Relaxed structures from a DFT study of a Si dangling bond (backed by three N) near the interface of Si3N4 on GaN(1-100)

They can include metastable forms and reference structures, such as a clean host or a free molecule. Learned potentials proposed many of the starting structures, and made any amorphous part.

A periodic cell (Ga80H17N150Si50, net moment 1 μB), relaxed in r2SCAN:
297
Lattice="12.7344 0 0 0 10.3688 0 -0.7444 -0.0573 24.4299" pbc="T T T"
H 7.702 9.939 0.032
Ga 4.667 2.447 0.462
Ga 7.78 2.605 0.47
N 4.551 4.489 0.49
Ga 10.942 2.445 0.551
N 1.414 9.614 0.607
Ga 1.458 2.532 0.674
N 1.292 4.577 0.687
N 7.692 4.622 0.687
N 10.838 9.686 0.707
N 10.83 4.457 0.754
Ga 1.27 7.696 0.919
Ga 4.551 7.758 0.932
N 4.732 9.704 0.863
Ga 7.708 7.724 1.02
Ga 10.831 7.724 0.964
N 7.766 9.662 1.01
N 9.333 1.954 1.542
Ga 12.538 10.335 1.542
N 3.089 1.938 1.599
N 12.541 1.919 1.563
N 6.242 2.001 1.572
Ga 2.949 5.138 1.577
Ga 6.099 5.134 1.682
Ga 12.447 5.141 1.705
N 2.911 7.092 1.741
Ga 3.022 10.348 1.652
Ga 9.355 0.019 1.762
Ga 6.214 0.065 1.82
Ga 9.277 5.136 1.753
N 6.088 7.068 1.848
N 9.28 7.074 1.901
N 12.418 7.1 1.855
Ga 12.522 2.538 3.45
N 2.97 4.514 3.433
N 12.527 9.713 3.431
Ga 3.019 2.561 3.454
Ga 6.176 2.573 3.462
Ga 9.336 2.554 3.458
N 6.125 4.51 3.501
N 12.492 4.488 3.516
N 2.975 9.696 3.475
N 9.303 4.491 3.552
Ga 2.936 7.734 3.571
Ga 6.12 7.751 3.638
Ga 12.48 7.757 3.634
N 6.162 9.712 3.599
N 9.356 9.711 3.568
Ga 9.311 7.75 3.673
N 1.401 1.927 4.372
N 4.589 1.929 4.411
N 7.756 1.928 4.412
N 10.934 1.921 4.395
Ga 1.373 5.136 4.409
Ga 4.532 5.151 4.431
Ga 1.378 10.344 4.393
Ga 10.964 10.343 4.439
Ga 10.91 5.136 4.467
Ga 7.712 5.15 4.466
N 1.356 7.092 4.482
N 4.516 7.103 4.498
N 7.706 7.099 4.534
N 10.905 7.09 4.54
Ga 4.547 10.348 4.454
Ga 7.76 10.351 4.485
Ga 1.39 2.551 6.24
N 1.382 9.693 6.237
Ga 10.934 2.545 6.263
Ga 4.572 2.564 6.265
Ga 7.747 2.559 6.273
N 1.385 4.503 6.254
N 4.552 4.514 6.269
N 7.72 4.505 6.292
N 10.912 4.494 6.298
Ga 1.37 7.735 6.307
Ga 4.538 7.747 6.324
N 4.545 9.701 6.278
N 7.751 9.695 6.296
N 10.953 9.688 6.275
Ga 7.718 7.742 6.35
Ga 10.91 7.731 6.352
N -0.196 1.907 7.185
N 2.977 1.925 7.191
N 6.155 1.931 7.213
N 9.343 1.911 7.195
Ga -0.211 5.125 7.19
Ga 2.966 5.146 7.204
Ga 9.311 5.132 7.221
Ga 6.134 5.151 7.221
N -0.218 7.079 7.218
N 2.953 7.099 7.231
N 6.123 7.104 7.248
N 9.306 7.084 7.246
Ga -0.189 10.323 7.192
Ga 2.955 10.34 7.191
Ga 6.147 10.347 7.175
Ga 9.353 10.328 7.182
Ga -0.189 2.522 9.04
Ga 9.342 2.538 9.046
Ga 2.987 2.572 9.036
N -0.206 4.472 9.027
Ga -0.23 7.713 9.036
N -0.172 9.667 9.031
N 2.973 9.702 9.03
N 6.151 9.712 8.987
N 9.342 9.667 8.996
Ga 6.16 2.581 9.065
N 2.988 4.521 9.053
N 6.141 4.524 9.061
N 9.29 4.486 9.061
Ga 2.962 7.748 9.051
Ga 9.287 7.714 9.073
Ga 6.13 7.759 9.074
Ga 4.579 0.022 9.896
Ga 10.913 5.079 9.928
N 10.9 7.03 9.922
N 1.362 7.081 9.949
Ga 7.751 10.339 9.881
Ga 10.941 10.274 9.902
N 1.42 1.896 9.989
N 7.758 1.93 10.001
N 10.948 1.857 9.959
N 4.558 1.98 10.022
Ga 1.379 5.122 9.95
Ga 7.707 5.142 10.03
Ga 4.575 5.167 10.012
N 4.54 7.12 10.002
N 7.693 7.093 10.036
Ga 1.404 10.313 9.996
N 10.903 4.377 11.734
Ga 10.858 7.628 11.73
Ga 1.317 7.729 11.745
N 10.959 9.569 11.69
N 7.751 9.675 11.658
N 4.643 9.778 11.682
Ga 10.974 2.436 11.803
Ga 1.458 2.515 11.819
N 1.406 4.46 11.778
Ga 4.508 7.82 11.798
Ga 7.789 2.575 11.852
Ga 4.569 2.659 11.874
N 7.648 4.529 11.896
N 4.603 4.609 11.886
Ga 7.645 7.749 11.879
N 1.445 9.684 11.869
Ga 6.252 0.038 12.621
N -0.284 6.943 12.618
Ga 9.365 10.124 12.605
N -0.1 1.841 12.739
N 6.174 1.958 12.684
Ga -0.238 4.945 12.684
Ga 9.334 4.926 12.745
Ga 2.935 5.173 12.746
N 9.285 6.906 12.71
N 2.87 7.111 12.728
Ga -0.223 10.235 12.749
N 9.384 1.712 12.784
Ga 3.149 10.33 12.778
N 3.025 1.924 12.98
Ga 6.116 5.29 13.011
N 6.017 7.367 12.965
H 6.176 2.178 13.683
H 11.982 9.894 14.146
Si 2.684 7.997 14.248
N 8.986 9.146 14.186
N 3.867 9.181 14.189
N 9.28 3.869 14.349
N -0.349 4.037 14.334
Si -0.275 7.381 14.282
Si -0.128 2.378 14.434
N 3.115 4.36 14.409
Si 9.312 7.491 14.354
Si 5.481 8.558 14.414
Si 9.579 2.18 14.489
N 6.439 9.944 14.481
Si 2.873 2.667 14.62
N 1.056 8.432 14.624
N 10.894 7.44 14.926
N 5.986 4.972 14.969
N 11.158 1.777 15.126
Si 7.983 9.992 15.24
N 1.37 2.148 15.378
N 0.309 6.254 15.418
H 11.162 0.853 15.541
Si 4.431 4.424 15.496
N 8.416 6.326 15.464
N 8.598 1.213 15.619
N 2.879 7.182 15.728
N 4.235 2.653 15.772
Si 9.167 4.663 15.83
Si -0.381 4.806 15.836
N 5.607 7.565 15.799
H 10.931 7.252 15.92
Si 6.741 6.254 15.977
Si 1.261 7.432 16.102
H 7.318 3.484 16.38
N 10.751 4.834 16.508
H 8.47 8.077 16.514
Si 4.207 7.119 16.706
N 8.131 9.021 16.668
N 8.225 3.543 16.847
N 2.116 0.081 16.864
N 4.213 5.353 16.988
Si 1.545 1.743 17.109
H 1.55 4.824 17.112
N 0.608 4.464 17.228
Si 8.619 1.865 17.261
Si 4.34 2.245 17.42
N 0.726 7.993 17.573
N 6.632 6.129 17.808
Si 0.916 9.707 17.829
N 11.905 9.893 17.928
N 4.648 0.591 17.958
N 2.781 2.519 18.11
Si 10.811 5.292 18.123
N 3.859 8.121 18.105
Si 3.311 9.831 18.064
N 7.591 0.695 18.227
N 5.595 3.234 18.186
Si 5.376 5.017 18.171
N 0.174 1.958 18.257
N 10.031 2.059 18.291
N 10.842 6.98 18.343
Si 7.892 9.306 18.275
Si 12.013 8.162 18.488
Si 11.432 1.008 18.709
Si 0.327 3.668 18.717
Si 6.024 0.384 18.945
N 9.283 5.053 18.992
H 2.507 6.088 18.952
N 8.328 7.854 19.081
N 11.532 4.171 19.232
N 6.275 9.06 19.151
N 1.992 9.846 19.203
Si 6.659 7.197 19.328
Si 9.927 3.465 19.422
Si 9.502 6.732 19.459
Si 3.473 7.061 19.45
N 4.997 5.988 19.681
Si 2.721 2.908 19.831
Si 5.771 2.778 19.876
N 1.529 4.176 19.895
H 7.491 4.356 19.893
N -0.185 8.349 20.086
H 6.504 9.104 20.151
N 11.013 0.44 20.377
N 4.293 3.356 20.401
N 5.909 1.168 20.482
Si 1.444 8.934 20.51
N 6.932 3.831 20.572
N 2.821 7.887 20.811
N 9.428 2.802 20.947
N 2.128 1.836 20.998
H 12.054 3.356 20.958
Si 4.843 4.812 21.099
N 9.978 6.839 21.057
N 6.7 7.343 21.095
Si 11.849 9.492 21.182
H 10.71 6.158 21.287
H 2.793 1.176 21.379
Si 1.757 5.009 21.443
N -0.637 2.53 21.543
H 5.984 6.758 21.505
Si 10.617 1.7 21.577
N 3.381 5.263 21.796
N 0.675 9.79 21.801
Si 8.012 3.243 21.886
Si 0.959 2.343 22.151
Si 5.843 1.04 22.324
N 1.176 6.414 22.345
Si 9.78 7.811 22.415
H 11.563 3.917 22.475
Si 2.61 7.503 22.509
Si 6.947 8.332 22.539
N 1.23 3.948 22.641
N 8.525 9.045 22.641
N 10.981 9.036 22.556
N 5.59 4.901 22.669
N 5.745 9.643 22.727
N 8.449 4.613 22.847
N 7.088 2.122 22.887
N 11.453 4.865 22.853
N 2.675 9.217 23.107
N 10.144 1.313 23.206
N 4.381 1.295 23.29
Si 0.334 5.219 23.428
Si 4.06 5.32 23.4
Si 9.849 10.018 23.413
Si 1.194 10.098 23.385
Si 7.013 5.37 23.521
N 1.011 1.408 23.556
Si 9.954 5.155 23.592
Si 4.163 9.96 23.556
N 3.748 6.954 23.657
N 6.886 7.063 23.693
N 9.873 6.817 23.763
H 0.009 6.791 24.097

A periodic cell (Ga80H17N150Si50, charge +1), relaxed in HSE06:
297
Lattice="12.7344 0 0 0 10.3688 0 -0.7444 -0.0573 24.4299" pbc="T T T"
H 7.698 9.929 0.031
Ga 4.67 2.446 0.464
Ga 10.942 2.442 0.548
Ga 7.781 2.61 0.468
N 4.558 4.491 0.495
N 1.423 9.62 0.616
Ga 1.462 2.533 0.667
N 1.3 4.581 0.687
N 7.697 4.625 0.688
N 10.845 9.691 0.71
N 10.835 4.456 0.752
Ga 1.28 7.697 0.914
Ga 4.555 7.76 0.929
N 4.731 9.706 0.866
Ga 7.713 7.722 1.014
Ga 10.837 7.726 0.956
N 7.768 9.661 1.011
N 9.333 1.956 1.546
Ga 12.543 10.338 1.538
N 3.09 1.941 1.602
N 12.545 1.923 1.563
N 6.246 2.003 1.577
Ga 2.956 5.143 1.573
Ga 3.025 10.35 1.648
Ga 6.105 5.139 1.677
Ga 9.283 5.14 1.744
Ga 12.452 5.145 1.694
N 2.917 7.095 1.746
Ga 9.356 0.018 1.756
Ga 6.216 0.066 1.814
N 6.092 7.071 1.848
N 9.287 7.077 1.899
N 12.424 7.104 1.851
Ga 12.524 2.542 3.445
N 2.974 4.519 3.433
N 12.529 9.718 3.431
Ga 3.021 2.564 3.452
Ga 6.179 2.577 3.461
Ga 9.338 2.558 3.454
N 6.128 4.515 3.5
N 9.307 4.496 3.548
N 12.496 4.494 3.511
N 2.977 9.702 3.476
Ga 2.94 7.737 3.57
Ga 6.124 7.754 3.634
Ga 12.484 7.759 3.627
N 6.164 9.717 3.598
N 9.358 9.716 3.567
Ga 9.315 7.753 3.668
N 1.402 1.932 4.372
N 4.59 1.934 4.411
N 7.758 1.933 4.412
N 10.937 1.926 4.393
Ga 1.375 5.14 4.404
Ga 4.536 5.156 4.429
Ga 1.38 10.347 4.392
Ga 10.965 10.346 4.435
Ga 10.913 5.14 4.462
Ga 7.716 5.154 4.462
N 1.359 7.098 4.482
N 4.52 7.108 4.499
N 7.71 7.105 4.533
N 10.909 7.096 4.538
Ga 4.55 10.351 4.452
Ga 7.762 10.353 4.482
Ga 1.39 2.555 6.239
N 1.382 9.698 6.236
Ga 10.936 2.548 6.261
Ga 4.573 2.567 6.264
Ga 7.748 2.562 6.272
N 1.386 4.507 6.251
N 4.553 4.518 6.267
N 7.722 4.51 6.289
N 10.914 4.498 6.294
Ga 1.371 7.737 6.306
Ga 4.54 7.749 6.324
Ga 7.72 7.745 6.349
Ga 10.912 7.734 6.35
N 4.546 9.706 6.276
N 7.752 9.699 6.293
N 10.954 9.693 6.272
N -0.195 1.911 7.184
N 2.977 1.929 7.189
N 6.156 1.935 7.211
N 9.345 1.915 7.193
Ga -0.211 5.128 7.19
Ga 2.968 5.149 7.203
Ga 9.313 5.134 7.22
Ga 6.137 5.154 7.22
N -0.216 7.084 7.217
N 2.954 7.103 7.229
N 6.125 7.108 7.247
N 9.309 7.088 7.244
Ga -0.189 10.326 7.192
Ga 2.956 10.342 7.189
Ga 6.148 10.349 7.174
Ga 9.354 10.33 7.181
Ga -0.189 2.523 9.042
Ga 9.344 2.54 9.046
Ga 2.986 2.573 9.036
N -0.206 4.475 9.025
N 2.987 4.523 9.05
Ga -0.23 7.714 9.038
N -0.173 9.671 9.028
N 2.973 9.704 9.025
N 6.152 9.715 8.985
N 9.343 9.67 8.993
Ga 6.161 2.582 9.066
N 6.142 4.526 9.058
N 9.292 4.488 9.058
Ga 2.962 7.748 9.053
Ga 9.288 7.715 9.074
Ga 6.131 7.759 9.076
Ga 4.579 0.02 9.895
Ga 10.914 5.08 9.932
N 10.901 7.033 9.922
N 1.361 7.083 9.949
Ga 7.752 10.338 9.882
Ga 10.941 10.274 9.905
N 1.419 1.897 9.987
N 7.759 1.932 9.996
N 10.948 1.86 9.958
N 4.556 1.98 10.017
Ga 1.379 5.123 9.952
Ga 7.708 5.142 10.031
Ga 4.575 5.166 10.011
N 4.539 7.121 10
N 7.694 7.094 10.033
Ga 1.404 10.311 9.995
N 10.902 4.377 11.734
Ga 10.857 7.626 11.736
N 10.957 9.568 11.689
N 7.753 9.674 11.654
N 4.641 9.775 11.677
Ga 10.973 2.437 11.809
Ga 1.456 2.512 11.824
N 1.405 4.456 11.775
Ga 1.316 7.726 11.752
Ga 4.504 7.819 11.803
Ga 7.787 2.571 11.853
Ga 4.569 2.652 11.876
N 7.648 4.525 11.894
N 4.603 4.602 11.88
Ga 7.648 7.749 11.882
N 1.446 9.682 11.864
Ga 6.25 0.029 12.617
N -0.283 6.939 12.617
Ga 9.364 10.122 12.61
N -0.103 1.841 12.739
N 6.173 1.95 12.676
Ga -0.238 4.941 12.688
Ga 2.937 5.165 12.746
N 9.283 6.903 12.706
N 2.869 7.102 12.724
Ga -0.221 10.233 12.749
N 9.381 1.713 12.779
Ga 9.333 4.923 12.75
Ga 3.148 10.323 12.777
N 3.023 1.92 12.976
Ga 6.112 5.284 13.012
N 6.018 7.358 12.955
H 6.175 2.166 13.673
H 11.983 9.877 14.148
Si 2.684 7.983 14.247
N 8.978 9.135 14.182
N 3.868 9.163 14.17
N 9.28 3.865 14.349
N -0.346 4.038 14.337
Si -0.275 7.376 14.283
Si -0.129 2.379 14.436
N 3.124 4.351 14.403
Si 9.307 7.483 14.354
Si 5.481 8.544 14.404
Si 9.577 2.177 14.489
N 6.436 9.93 14.469
Si 2.871 2.664 14.624
N 1.058 8.425 14.618
N 10.89 7.428 14.918
N 5.982 4.965 14.963
N 11.155 1.771 15.114
Si 7.977 9.983 15.237
N 1.368 2.145 15.378
N 0.304 6.257 15.427
H 11.162 0.849 15.53
Si 4.43 4.419 15.499
N 8.409 6.316 15.457
N 8.599 1.203 15.615
N 2.876 7.182 15.733
N 4.227 2.653 15.779
Si 9.164 4.657 15.832
Si -0.387 4.807 15.841
N 5.601 7.555 15.788
H 10.93 7.23 15.908
Si 6.733 6.245 15.973
Si 1.258 7.439 16.106
H 7.318 3.479 16.389
N 10.746 4.836 16.51
H 8.451 8.066 16.503
Si 4.208 7.115 16.708
N 8.117 9.01 16.659
N 8.228 3.53 16.844
N 2.109 0.084 16.879
N 4.214 5.351 16.987
Si 1.542 1.744 17.113
H 1.535 4.824 17.121
N 0.596 4.458 17.232
Si 8.62 1.852 17.259
Si 4.331 2.247 17.43
N 0.721 8.001 17.576
N 6.625 6.13 17.801
Si 0.912 9.711 17.848
N 11.903 9.893 17.945
N 4.64 0.598 17.975
N 2.772 2.526 18.114
Si 10.811 5.285 18.129
N 3.859 8.12 18.106
Si 3.307 9.832 18.072
N 7.589 0.683 18.222
N 5.59 3.234 18.192
Si 5.375 5.016 18.171
N 0.174 1.952 18.262
N 10.025 2.049 18.296
Si 7.876 9.295 18.263
N 10.845 6.972 18.357
Si 12.01 8.163 18.495
Si 11.431 1.008 18.719
Si 0.322 3.659 18.72
Si 6.024 0.386 18.949
N 9.283 5.048 18.994
H 2.525 6.068 18.961
N 8.318 7.848 19.075
N 6.272 9.058 19.144
N 11.526 4.157 19.233
N 1.994 9.842 19.213
Si 6.649 7.195 19.325
Si 9.92 3.457 19.422
Si 9.496 6.729 19.457
Si 3.479 7.059 19.451
N 5.013 5.996 19.681
Si 2.714 2.913 19.832
Si 5.76 2.778 19.881
N 1.521 4.178 19.9
H 7.48 4.354 19.902
N -0.186 8.356 20.092
H 6.507 9.093 20.142
N 11.022 0.454 20.388
N 4.286 3.365 20.403
N 5.911 1.171 20.488
Si 1.443 8.926 20.515
N 6.915 3.838 20.582
N 2.818 7.88 20.811
N 9.417 2.797 20.949
H 12.051 3.346 20.948
N 2.117 1.838 20.992
Si 4.856 4.816 21.097
N 9.964 6.841 21.059
N 6.693 7.359 21.094
Si 11.852 9.501 21.185
H 10.7 6.167 21.288
H 2.763 1.153 21.354
Si 1.767 5.006 21.444
H 5.978 6.776 21.505
Si 10.613 1.707 21.585
N -0.647 2.545 21.568
N 3.392 5.278 21.792
N 0.678 9.78 21.811
Si 8.004 3.244 21.89
Si 0.957 2.342 22.15
Si 5.843 1.043 22.33
N 1.186 6.404 22.353
Si 9.774 7.815 22.415
H 11.576 3.931 22.467
Si 2.617 7.491 22.504
Si 6.947 8.337 22.54
N 1.245 3.943 22.645
N 10.973 9.043 22.551
N 5.593 4.904 22.672
N 8.524 9.048 22.657
N 5.749 9.65 22.739
N 7.083 2.128 22.899
N 8.453 4.609 22.853
N 11.464 4.872 22.862
N 2.68 9.209 23.111
N 10.137 1.317 23.217
N 4.384 1.295 23.302
Si 0.346 5.212 23.426
Si 4.066 5.323 23.399
Si 9.848 10.019 23.413
Si 1.203 10.096 23.387
Si 7.018 5.372 23.519
N 1.016 1.405 23.556
Si 9.959 5.158 23.588
Si 4.165 9.959 23.559
N 3.75 6.952 23.662
N 6.888 7.063 23.69
N 9.87 6.818 23.762
H 0.015 6.813 24.084

A periodic cell (Ga80H17N150Si50, net moment 1 μB), relaxed in HSE06:
297
Lattice="12.7344 0 0 0 10.3688 0 -0.7444 -0.0573 24.4299" pbc="T T T"
Ga 4.68 2.419 0.451
Ga 10.935 2.436 0.528
Ga 7.78 2.591 0.451
N 4.554 4.468 0.527
N 1.422 9.606 0.618
Ga 1.462 2.525 0.659
N 1.289 4.574 0.698
N 7.686 4.607 0.699
N 10.84 9.688 0.692
N 10.823 4.455 0.752
Ga 1.275 7.684 0.912
Ga 4.548 7.748 0.928
Ga 10.831 7.724 0.931
N 4.729 9.688 0.853
Ga 7.709 7.71 0.962
N 7.764 9.649 0.979
N 9.333 1.948 1.543
Ga 12.537 10.333 1.519
N 3.09 1.929 1.599
N 12.538 1.919 1.555
N 6.249 1.988 1.578
Ga 2.949 5.134 1.577
Ga 3.026 10.338 1.636
Ga 9.35 0.009 1.735
Ga 6.099 5.127 1.685
Ga 9.274 5.136 1.739
Ga 12.438 5.143 1.693
Ga 6.216 0.051 1.791
N 2.91 7.084 1.754
N 6.098 7.062 1.837
N 12.411 7.101 1.849
N 9.278 7.075 1.878
Ga 12.52 2.54 3.435
Ga 3.021 2.559 3.445
Ga 9.337 2.555 3.444
N 2.969 4.514 3.441
N 12.525 9.719 3.422
Ga 6.179 2.57 3.454
N 6.126 4.51 3.51
N 9.304 4.496 3.548
N 12.49 4.493 3.513
N 2.976 9.699 3.472
Ga 2.937 7.735 3.57
Ga 6.127 7.75 3.619
Ga 9.309 7.751 3.648
Ga 12.477 7.759 3.62
N 6.165 9.714 3.586
N 9.354 9.714 3.553
N 1.398 1.933 4.369
N 4.59 1.932 4.41
N 7.759 1.933 4.411
N 10.935 1.927 4.391
Ga 1.37 5.14 4.404
Ga 4.534 5.155 4.431
Ga 1.376 10.348 4.381
Ga 4.551 10.349 4.441
Ga 10.961 10.347 4.423
Ga 10.909 5.142 4.461
Ga 7.715 5.154 4.462
N 1.352 7.099 4.482
N 4.522 7.108 4.496
N 7.71 7.105 4.529
N 10.901 7.098 4.534
Ga 7.761 10.353 4.47
Ga 1.389 2.56 6.234
N 1.379 9.703 6.228
Ga 4.574 2.571 6.261
Ga 7.751 2.567 6.269
Ga 10.936 2.554 6.257
N 1.383 4.513 6.254
N 4.553 4.523 6.272
N 7.724 4.515 6.292
N 10.914 4.505 6.296
Ga 1.366 7.742 6.304
Ga 7.722 7.749 6.343
Ga 10.909 7.74 6.345
Ga 4.542 7.753 6.32
N 4.546 9.71 6.269
N 7.753 9.705 6.285
N 10.954 9.699 6.263
Ga 6.15 -0.013 7.165
N -0.195 1.919 7.185
N 2.976 1.936 7.185
N 6.158 1.942 7.209
N 9.347 1.924 7.193
Ga -0.212 5.136 7.194
Ga 9.314 5.142 7.225
Ga 2.967 5.155 7.205
Ga 6.139 5.161 7.223
N 2.952 7.11 7.225
N 6.127 7.115 7.246
N 9.308 7.096 7.247
N 12.512 7.092 7.22
Ga -0.191 10.333 7.186
Ga 2.953 10.348 7.178
Ga 9.356 10.338 7.172
Ga -0.186 2.536 9.047
Ga 2.986 2.584 9.034
Ga 9.35 2.553 9.048
N -0.204 4.488 9.031
Ga -0.237 7.726 9.045
Ga 2.958 7.757 9.049
N -0.174 9.683 9.023
N 2.967 9.713 9.012
N 6.154 9.726 8.976
N 9.349 9.682 8.983
Ga 6.166 2.594 9.066
N 2.988 4.534 9.052
N 6.148 4.537 9.062
N 9.298 4.502 9.064
Ga 9.29 7.727 9.079
Ga 6.136 7.77 9.078
Ga 4.573 0.033 9.876
Ga 7.759 -0.016 9.871
Ga 10.916 5.096 9.947
N 10.897 7.05 9.94
Ga 10.942 10.291 9.904
N 1.423 1.91 9.991
N 7.765 1.948 9.995
N 10.953 1.878 9.965
N 4.558 1.994 10.01
Ga 1.382 5.134 9.962
Ga 4.58 5.177 10.016
Ga 7.713 5.157 10.043
N 1.357 7.095 9.95
N 4.539 7.131 9.989
N 7.698 7.108 10.04
Ga 1.404 10.324 9.992
N 7.764 9.688 11.637
N 4.627 9.783 11.649
N 10.959 9.589 11.683
Ga 1.466 2.526 11.835
Ga 10.982 2.461 11.822
N 10.908 4.403 11.75
N 1.413 4.471 11.785
Ga 10.842 7.646 11.764
Ga 1.306 7.737 11.757
Ga 4.497 7.827 11.791
Ga 7.804 2.597 11.858
Ga 4.573 2.672 11.875
N 4.615 4.619 11.883
N 7.663 4.55 11.905
Ga 7.661 7.765 11.899
N 1.444 9.695 11.856
Ga 6.239 0.046 12.558
N -0.293 6.964 12.636
Ga 9.37 10.151 12.607
N -0.09 1.855 12.749
N 6.181 1.968 12.652
Ga -0.229 4.965 12.708
N 2.865 7.105 12.709
Ga -0.22 10.249 12.745
N 9.391 1.741 12.783
Ga 9.339 4.962 12.784
Ga 2.95 5.17 12.763
N 9.279 6.943 12.766
Ga 3.148 10.336 12.77
N 6.012 7.374 12.943
N 3.04 1.932 12.982
Ga 6.126 5.303 13.041
H 6.175 2.151 13.655
N 3.862 9.167 14.144
H 11.98 9.873 14.137
Si 2.686 7.985 14.233
N 8.985 9.203 14.186
N -0.308 4.05 14.349
Si -0.287 7.419 14.304
N 9.308 3.885 14.364
N 3.171 4.353 14.415
Si 9.287 7.547 14.443
Si 5.475 8.558 14.367
N 6.4 9.966 14.389
Si 9.595 2.198 14.502
Si -0.099 2.39 14.454
N 1.071 8.446 14.615
Si 2.911 2.671 14.651
N 6.014 5.001 14.989
N 10.89 7.502 14.965
N 11.177 1.78 15.115
Si 7.918 10.044 15.186
N 1.401 2.154 15.393
N 0.301 6.287 15.429
H 11.179 0.864 15.545
Si 4.473 4.43 15.53
N 8.421 6.32 15.483
N 8.603 1.236 15.621
N 2.892 7.163 15.7
N 4.263 2.664 15.814
Si 9.18 4.685 15.847
N 5.606 7.593 15.778
Si -0.362 4.827 15.852
H 10.944 7.269 15.949
Si 6.761 6.292 16.033
Si 1.284 7.452 16.099
H 7.323 3.523 16.436
N 10.774 4.852 16.512
N 7.819 9.053 16.556
Si 4.211 7.13 16.704
H 6.881 8.678 16.677
N 2.198 0.112 16.902
N 8.245 3.566 16.866
N 4.272 5.385 16.987
Si 1.6 1.76 17.138
H 1.566 4.865 17.134
N 0.629 4.492 17.24
Si 8.645 1.892 17.285
Si 4.404 2.248 17.477
N 0.771 8.032 17.564
N 6.612 6.257 17.9
Si 1 9.732 17.857
N 11.989 9.94 17.926
N 4.756 0.607 18.034
Si 8.592 9.503 17.997
N 2.826 2.525 18.142
Si 10.855 5.328 18.125
N 3.833 8.108 18.087
Si 3.4 9.849 18.103
N 5.608 3.293 18.24
N 7.718 0.693 18.291
N 0.215 1.985 18.267
N 10.081 2.119 18.279
Si 5.37 5.094 18.256
N 10.898 7.018 18.314
Si 12.054 8.213 18.462
Si 11.463 1.038 18.7
Si 0.354 3.685 18.727
H 2.328 6.19 18.853
Si 6.193 0.281 19.013
N 9.325 5.123 18.977
N 8.468 8.078 18.974
N 11.562 4.208 19.244
N 2.059 9.849 19.236
Si 6.86 7.517 19.27
Si 9.948 3.514 19.416
Si 9.532 6.828 19.398
Si 3.41 7 19.41
N 6.041 9.011 19.388
N 4.756 5.856 19.708
Si 5.783 2.769 19.906
Si 2.744 2.887 19.863
N 1.553 4.168 19.918
H 7.497 4.349 19.895
N -0.168 8.376 20.07
H 5.341 8.935 20.119
N 11.032 0.461 20.364
N 6.006 1.173 20.505
N 4.301 3.269 20.501
Si 1.462 8.923 20.515
N 6.944 3.84 20.588
N 2.8 7.829 20.808
N 9.436 2.826 20.936
N 2.099 1.813 21.003
H 12.057 3.345 20.953
N 9.965 6.874 21.018
N 6.87 7.234 20.999
Si 4.768 4.8 21.11
H 10.672 6.168 21.233
Si 11.856 9.508 21.165
H 6.961 6.273 21.287
H 2.754 1.143 21.378
Si 1.737 4.976 21.467
Si 10.606 1.706 21.56
N -0.652 2.534 21.56
N 0.678 9.77 21.81
Si 8.01 3.232 21.879
N 3.339 5.218 21.876
Si 0.942 2.317 22.152
Si 5.876 1.009 22.296
N 1.149 6.382 22.361
Si 9.767 7.822 22.389
Si 6.926 8.267 22.442
H 11.557 3.905 22.473
Si 2.609 7.443 22.498
N 10.961 9.055 22.527
N 8.502 9.028 22.65
N 1.203 3.914 22.664
N 5.568 4.851 22.682
N 5.732 9.589 22.67
N 7.104 2.103 22.907
N 8.437 4.599 22.86
N 11.443 4.846 22.867
N 2.678 9.177 23.103
N 10.124 1.316 23.197
N 4.42 1.252 23.303
Si 0.321 5.191 23.431
Si 4.063 5.293 23.431
Si 9.822 10.016 23.386
Si 1.206 10.073 23.383
Si 6.984 5.331 23.522
Si 4.174 9.919 23.53
N 1.011 1.382 23.562
Si 9.942 5.154 23.582
N 6.882 7.028 23.645
N 9.877 6.817 23.736
N 3.731 6.923 23.679
H 0.002 6.812 24.086
H 6.961 9.847 24.425
